Simulation summary

BiRhCl₆ (space group C2, #5) was studied in r2SCAN with spin–orbit coupling, where its hole-band spin splitting equals 46 meV, its valence-band spin-splitting coefficient α equals 0.26 eV Å and its CB spin splitting equals 0.00 meV.

Within r2SCAN with spin–orbit coupling, Ga₂SeS₂ (space group Imm2, #44) is found to have a hole-band spin splitting of 0.00 meV, a CB spin splitting of 0.00 meV and a linear spin-splitting coefficient of the conduction band of 0.17 eV Å.

Ba5Sn2Te2 (space group Cmce) was studied in r2SCAN with spin–orbit coupling, where its hole-band spin splitting equals 0.00 meV, its valence-band spin-splitting coefficient α equals 0.00 eV Å, its CB spin splitting equals 0.00 meV and its linear spin-splitting coefficient of the conduction band equals 0.00 eV Å.

Sr₃SnTe₄ (space group P4/mmm, #123) was studied in r2SCAN with spin–orbit coupling, where its hole-band spin splitting equals 0.00 meV, its valence-band spin-splitting coefficient α equals 0.00 eV Å, its CB spin splitting equals 0.00 meV and its linear spin-splitting coefficient of the conduction band equals 0.00 eV Å.

ZnTiSb(PO₄)₃ (space group R3c, #161) was studied in r2SCAN with spin–orbit coupling, where its hole-band spin splitting equals 0.00 meV and its CB spin splitting equals 2 meV.

Within r2SCAN with spin–orbit coupling, C9H14BrN (space group P21) is found to have a hole-band spin splitting of 2 meV and a CB spin splitting of 0.00 meV.

Ba2Ta6O15(SeO3)2 (space group C2/m) was studied in r2SCAN with spin–orbit coupling, where its hole-band spin splitting equals 0.00 meV, its valence-band spin-splitting coefficient α equals 0.00 eV Å, its CB spin splitting equals 0.00 meV and its linear spin-splitting coefficient of the conduction band equals 0.00 eV Å.

PbIBr2 (space group C2/m) was studied in r2SCAN with spin–orbit coupling, where its hole-band spin splitting equals 0.00 meV, its valence-band spin-splitting coefficient α equals 0.00 eV Å, its CB spin splitting equals 0.00 meV and its linear spin-splitting coefficient of the conduction band equals 0.00 eV Å.

Rb₂Zn(SeO₄)₂·6H₂O (space group P2₁/c, #14) was studied in r2SCAN with spin–orbit coupling, where its hole-band spin splitting equals 0.00 meV, its valence-band spin-splitting coefficient α equals 0.00 eV Å, its CB spin splitting equals 0.00 meV and its linear spin-splitting coefficient of the conduction band equals 0.00 eV Å.

orthorhombic LaInO₃ (space group Pnma, #62) was studied in r2SCAN with spin–orbit coupling, where its hole-band spin splitting equals 0.00 meV, its valence-band spin-splitting coefficient α equals 0.00 eV Å, its CB spin splitting equals 0.00 meV and its linear spin-splitting coefficient of the conduction band equals 0.00 eV Å.

Within r2SCAN with spin–orbit coupling, Cs₃Rb₂AgCl₆ (space group C2/m, #12) is found to have a hole-band spin splitting of 0.00 meV, a valence-band spin-splitting coefficient α of 0.00 eV Å, a CB spin splitting of 0.00 meV and a linear spin-splitting coefficient of the conduction band of 0.00 eV Å.

Within r2SCAN with spin–orbit coupling, BaSn₂Te₃ (space group Pmc2₁, #26) is found to have a hole-band spin splitting of 77 meV, a CB spin splitting of 41 meV and a linear spin-splitting coefficient of the conduction band of 0.55 eV Å.